Calculated properties

r2SCAN0 predicts that Y3ScO6 (yttrium scandium oxide) [#206] (remark: without LO-TO splitting) has a highest-frequency Γ mode without LO–TO splitting of 623 cm^-1.
DFT-r2SCAN predicts that Sc6IrO12 [R-3] (remark: without LO-TO splitting) has a highest-frequency Γ mode without LO–TO splitting of 757 cm^-1.